DFT results

## In-Pb compound InPb2 (space group I4/mmm, No. 139)
MACE-MPA-0 (machine-learned potential) results
volume per atom: 30.2 Å3/atom

## Mn-Co compound Mn5Co (space group P-62m, No. 189)
MS-B86bl results
volume per atom: 10.2 Å3/atom